Simulation summary

DFT-HSE06 run on cubic thallium manganese chloride finished: formation energy = -1.4 eV atom⁻¹
DFT-PBEsol run on pyrite-type osmium ditelluride finished: formation energy = -0.1 eV atom⁻¹